Compound & Symmetry & Case & Method & Result \\
\hline
trigonal SrLaIr$_2$Ga$_2$ & P$\bar{3}$m1 & - & SevenNet-0 (machine-learned potential) & VRH shear modulus G 8.70 GPa; E$_{VRH}$ 25.13 GPa; single-crystal elastic constant C11 119.4 GPa; single-crystal elastic constant C12 107.0 GPa; single-crystal elastic constant C13 61.32 GPa; single-crystal elastic constant C33 68.26 GPa \\
(11$\bar{2}$0) rhombohedral SrPtO$_3$ surface & R$\bar{3}$ & 11.1 Å film & HSE06 & calculated bandgap energy 2.1 eV \\
trigonal Sc$_3$Ru$_2$In$_3$ & P31m & neutral indium-on-scandium antisite, 24-atom cell, from the pure elements & r²SCAN & ΔE$_f$ 1.3 eV \\
monoclinic Ta$_2$PdSe$_6$ & C2/m & hafnium substitutional on tantalum, 1 in 6 & r2SCAN+D3(BJ) & average DOS within approximately ±0.4 eV of the Fermi level 0.191 states/eV per atom \\